Task: estimate the rev-vdW-DF2 result for the reaction MoO2(acac)2* → MoO2(acac)* + acac* on Mo(110) precovered with 24.0 B per nm² (1.75 nm² cell, acac: acetylacetonate) (remark: this method missed its lab check on clean surfaces' barriers; the search may have missed a lower arrangement of the layer; the saddle is mainly another motion than the bond's breaking).
Answer: energy of the transition state relative to the gas-phase reactant -1.76 eV

Q: What does PBEsol give for migration of the Pd(Ti)–V(Ti) pair in alpha-Ti (path: the lowest for long-range travel within one plane) (remark: a rival form or path lies close; this method missed its lab check)?
A: The lowest principal value of the saddle's elastic dipole less the ground state's orientation average (positive if it expands the crystal) is -3.0 eV, the middle principal value of the saddle's elastic dipole less the ground state's orientation average (positive if it expands the crystal) is 0.6 eV and the highest principal value of the saddle's elastic dipole less the ground state's orientation average (positive if it expands the crystal) is 4.9 eV.